Computed values

[PBEsol] Ge₃C in R3m: lowest optical phonon at the zone centre (negative if imaginary) = 76.30 cm⁻¹
[PBE] Ga₃AlAs₂Sb₂ in P3m1: lowest optical phonon at the zone centre (negative if imaginary) = 38.17 cm⁻¹
[PET-OMat-S+D3(BJ) (machine-learned potential)] Cd₄HgS₅ in R3m: lowest optical phonon at the zone centre (negative if imaginary) = 22.44 cm⁻¹
[PBEsol] PdAuSn₈ in C222: lowest optical phonon at the zone centre (negative if imaginary) = 38.93 cm⁻¹
[PET-MAD-S 1.6 (machine-learned potential)] CuZnAl4 in I422: lowest optical phonon at the zone centre (negative if imaginary) = 138.6 cm⁻¹
[PBEsol] LiCaMg2 in P4/mmm: lowest optical phonon at the zone centre (negative if imaginary) = 153.4 cm⁻¹
[PBE] PdPtS₂ in P2/m: lowest optical phonon at the zone centre (negative if imaginary) = 43.26 cm⁻¹
[PBEsol] TiNbRu₄Al₂ in R3̄m: lowest optical phonon at the zone centre (negative if imaginary) = 145.0 cm⁻¹
[PET-OMat-S (machine-learned potential)] HfMoC in P3m1: lowest optical phonon at the zone centre (negative if imaginary) = 135.4 cm⁻¹
[PBE] Hf₂RuNi in Fm3̄m: lowest optical phonon at the zone centre (negative if imaginary) = 122.4 cm⁻¹
[rigid-ion Morse (force field)] ScZnAlO₄ in R3m: lowest optical phonon at the zone centre (negative if imaginary) = 129.8 cm⁻¹
[PET-OMat-S (machine-learned potential)] Cd2AsCl in R3m: lowest optical phonon at the zone centre (negative if imaginary) = 26.35 cm⁻¹
[SevenNet-0 (machine-learned potential)] In₂GaSb₃ in P3m1: lowest optical phonon at the zone centre (negative if imaginary) = 33.35 cm⁻¹
[PBE+D3(BJ)] Sn₃ZnO₄ in Pmm2: lowest optical phonon at the zone centre (negative if imaginary) = 59.10 cm⁻¹
[PET-OMat-S (machine-learned potential)] WMoC in R3m: lowest optical phonon at the zone centre (negative if imaginary) = 122.0 cm⁻¹
[EAM (force field)] Pt4Pd in C2/m: lowest optical phonon at the zone centre (negative if imaginary) = 78.81 cm⁻¹
[PET-OMat-S (machine-learned potential)] ZnAl₃C₃ in R3m: lowest optical phonon at the zone centre (negative if imaginary) = 114.5 cm⁻¹
[PBE+D3(BJ)] In₂TeSe in R3m: lowest optical phonon at the zone centre (negative if imaginary) = 35.65 cm⁻¹
[PBE] CoAuZn₂ in P4/mmm: lowest optical phonon at the zone centre (negative if imaginary) = 101.6 cm⁻¹
[PET-MAD-S 1.6 (machine-learned potential)] SrCdSbF in P4/nmm: lowest optical phonon at the zone centre (negative if imaginary) = 57.06 cm⁻¹
[LDA] TiTa₃C₃ in R3m: lowest optical phonon at the zone centre (negative if imaginary) = 72.47 cm⁻¹
[PET-OMat-S (machine-learned potential)] WSiC₂ in P3m1: lowest optical phonon at the zone centre (negative if imaginary) = 147.9 cm⁻¹
[PET-OMat-S (machine-learned potential)] TaNbP₂ in Pc: lowest optical phonon at the zone centre (negative if imaginary) = 127.2 cm⁻¹
[PET-MAD-S 1.6 (machine-learned potential)] Cu₂PBr in R3m: lowest optical phonon at the zone centre (negative if imaginary) = 56.77 cm⁻¹